Calculated properties

compound	space group	case	theory	E_f [eV]
ordered PdGa₀.₂₅Al₀.₇₅	No. 146	neutral Al on the Ga site, 32 atoms per supercell, pure elements as reference	PET-MAD-S 1.6 (machine-learned potential)	-0.51